Computed values

- BiThI₇ (#12), Pb_Bi: r2SCAN+rVV10 room-temperature emission bandwidth 0.51 eV, Huang–Rhys parameter S of the defect center 82.9